Calculated properties

InAgZr2 (Cmmm) was studied in PET-OMAD-S (machine-learned potential), where its formation energy from the elements equals -0.22 eV/atom.